First-principles data

When Ga$_{2}$In$_{2}$LuN$_{5}$ in Imm2 is calculated with PET-MAD-S 1.6+D3(BJ) (machine-learned potential), the bulk elastic modulus is 154 GPa.
When SrAg2Se2 in P-3m1 is calculated with SevenNet-0 (machine-learned potential), the bulk elastic modulus is 46 GPa.